Computed values

rhombohedral PdPt2Bi2 intermetallic (R-3m)
functional: r²SCAN
plasma frequency: 6.71 eV
rms Fermi velocity: 9.91 ×10⁵ m/s
resistivity times mean free path: 11.0 ×10⁻¹⁶ Ω m²
lowest plasma frequency: 5.23 eV
highest plasma frequency: 7.33 eV
resistivity times mean free path along best axis: 9.15 ×10⁻¹⁶ Ω m²

hexagonal Ca2AuZnSn2 intermetallic (P-6m2)
functional: r²SCAN
interband ε2 (3 eV): 8.6
interband ε2 (5 eV): 5.7

rhombohedral copper titanium sulfide CuTiS2 (R3m)
functional: r²SCAN
volume: 16.3 Å³ per atom

monoclinic AsSe2 (P21)
functional: r2SCAN+rVV10
volume: 25.6 Å³ per atom

tetragonal As4Ca8H2O (I4/mmm)
functional: HSE06
theoretical band gap: 1.86 eV

orthorhombic rubidium gallium hydride RbGaH3 (Imm2)
functional: r²SCAN
electrons per atom (filled shells, H 1s): 1.2
band centre from the valence band top (filled shells, H 1s): -2.65 eV

KAs4O6At (P6/mmm)
functional: r2SCAN+rVV10
electron mass (in the ab plane): 0.37 m_e
electron mass (along c): 0.90 m_e

orthorhombic SrZn2GaAl intermetallic (Imm2)
functional: r²SCAN
nearest neighbours (Zn–Ga): 2.56 Å
nearest neighbours (Zn–Zn): 2.59 Å
nearest neighbours (Zn–Al): 2.60 Å
nearest neighbours (Sr–Ga): 3.28 Å

tetragonal Ge5La8P (I-4)
functional: r²SCAN
elastic constant (C16): -1.9 GPa

rhombohedral CdMgSSe (R3m)
functional: r2SCAN+rVV10
hole mass (in the ab plane): 0.58 m_e
hole mass (along c): 8.1 m_e

trigonal CNSnTi3 (P-3m1)
functional: r²SCAN
mean Bader basin volume (Ti): 9.2 Å³
mean Bader basin volume (Sn): 25.1 Å³
mean Bader basin volume (C): 13.1 Å³
mean Bader basin volume (N): 12.0 Å³

orthorhombic AgGa5 intermetallic (Cmmm)
functional: r²SCAN
permittivity at 633 nm (ε1): -49
permittivity at 633 nm (ε2): 23